Formula; Space group; Functional; Result
Li-Pd-Sn compound Li2Pd5Sn; No. 139; DFT (r2SCAN); maximum ρλ over the transport axes 20.6 ×10⁻¹⁶ Ω m²
BaLa4Al5; P4/mmm; DFT (r2SCAN); maximum ρλ over the transport axes 89.3 ×10⁻¹⁶ Ω m²
Au-Zn-Sn compound Au2ZnSn; No. 11; DFT (r2SCAN); maximum ρλ over the transport axes 12.2 ×10⁻¹⁶ Ω m²
Y3CuAl3Ge2 (yttrium copper aluminum germanide); No. 189; DFT (r2SCAN); maximum ρλ over the transport axes 27.6 ×10⁻¹⁶ Ω m²
V-Fe-Ru compound V5FeRu6; No. 65; DFT (r2SCAN); "maximum ρλ over the transport axes 10.2 ×10⁻¹⁶ Ω m²; transport spin polarization P_t -50 %"
Y2FeRuSi2 (yttrium iron ruthenium silicide); No. 115; DFT (r2SCAN); "maximum ρλ over the transport axes 35.5 ×10⁻¹⁶ Ω m²; transport spin polarization P_t 26 %"
CoCrO4; I41md; r2SCAN+U; "maximum ρλ over the transport axes 44.2 ×10⁻¹⁶ Ω m²; transport spin polarization P_t 100 %"
Sr-Ir-Sn compound Sr3IrSn3; No. 12; DFT (r2SCAN); maximum ρλ over the transport axes 102 ×10⁻¹⁶ Ω m²
Y-Pt-Al compound YPt2Al; No. 62; DFT (r2SCAN); maximum ρλ over the transport axes 27.5 ×10⁻¹⁶ Ω m²
TaSe2 (tantalum selenide); No. 2; r2SCAN+rVV10; "maximum ρλ over the transport axes 124 ×10⁻¹⁶ Ω m²; transport spin polarization P_t 13 %"
Y-Co-Rh compound Y2CoRh; No. 38; DFT (r2SCAN); maximum ρλ over the transport axes 54.9 ×10⁻¹⁶ Ω m²
Ga-Al-Sn compound Ga2AlSn; No. 166; DFT (r2SCAN); maximum ρλ over the transport axes 9.64 ×10⁻¹⁶ Ω m²
Sr-Ag-Sn compound Sr2Ag3Sn2; No. 12; DFT (r2SCAN); maximum ρλ over the transport axes 61.5 ×10⁻¹⁶ Ω m²
Fe5Ta2SiB2; No. 127; DFT (r2SCAN); maximum ρλ over the transport axes 69.3 ×10⁻¹⁶ Ω m²
Pd-Pt-In compound Pd3Pt2In4; No. 12; DFT (r2SCAN); maximum ρλ over the transport axes 16.9 ×10⁻¹⁶ Ω m²
Fe-Rh-Ir compound FeRh4Ir; No. 47; DFT (r2SCAN); maximum ρλ over the transport axes 11.6 ×10⁻¹⁶ Ω m²
Mg8PdAu2; Immm; DFT (r2SCAN); maximum ρλ over the transport axes 15.0 ×10⁻¹⁶ Ω m²
Mg-Cu-Au compound MgCu5Au6; No. 71; DFT (r2SCAN); maximum ρλ over the transport axes 10.0 ×10⁻¹⁶ Ω m²
W-Ni-Ir compound WNiIr; No. 44; DFT (r2SCAN); maximum ρλ over the transport axes 25.9 ×10⁻¹⁶ Ω m²
Ca-Ni-Ga compound CaNi2Ga2; No. 139; DFT (r2SCAN); maximum ρλ over the transport axes 15.8 ×10⁻¹⁶ Ω m²
Mg-Cu-Zn compound MgCu2Zn3; No. 63; DFT (r2SCAN); maximum ρλ over the transport axes 14.2 ×10⁻¹⁶ Ω m²
YCrSi2 (yttrium chromium silicide); No. 63; DFT (r2SCAN); maximum ρλ over the transport axes 77.3 ×10⁻¹⁶ Ω m²
Sc-Hf-Pd compound ScHf2Pd3; No. 74; DFT (r2SCAN); maximum ρλ over the transport axes 17.1 ×10⁻¹⁶ Ω m²
Ba-Mg-Ag-Al compound Ba2MgAg3Al4; No. 115; DFT (r2SCAN); maximum ρλ over the transport axes 29.7 ×10⁻¹⁶ Ω m²